DFT results

BaAu5In2 (Immm); r2SCAN; (ρλ)_max (worst transport axis) 20.2 ×10⁻¹⁶ Ω m²
Pd<sub>9</sub>NbSb<sub>2</sub> (P4/mmm, no. 123); r2SCAN; (ρλ)_max (worst transport axis) 21.9 ×10⁻¹⁶ Ω m²
Y4P2SeS (P2/m); r2SCAN; (ρλ)_max (worst transport axis) 22.3 ×10⁻¹⁶ Ω m²
Mn<sub>23</sub>B<sub>2</sub>C<sub>4</sub> (Imm2, no. 44); r2SCAN; (ρλ)_max (worst transport axis) 51.8 ×10⁻¹⁶ Ω m²; spin polarization of the current -8 %
ordered AgIn<sub>0.5</sub>Al<sub>0.5</sub> (P4/mmm, no. 123); r2SCAN; (ρλ)_max (worst transport axis) 12.5 ×10⁻¹⁶ Ω m²
Co<sub>2</sub>MgY<sub>2</sub> (Immm, no. 71); r2SCAN; (ρλ)_max (worst transport axis) 44.8 ×10⁻¹⁶ Ω m²
Cu<sub>5</sub>Pt (Cm, no. 8); r2SCAN; (ρλ)_max (worst transport axis) 9.54 ×10⁻¹⁶ Ω m²
Ca2Cu5Au12 (R-3m); r2SCAN; (ρλ)_max (worst transport axis) 18.9 ×10⁻¹⁶ Ω m²